Simulation summary

| Formula | Symmetry | Functional | Result |
|---|---|---|---|
| Ca2ScWO6 | P21/c | r2SCAN+U and HSE06 | maximum polar-mode LO frequency ω_LO 763 cm^-1 |
| serrabrancaite (MnPO4·H2O) | - | r2SCAN+U and HSE06 | ε(0) 7 |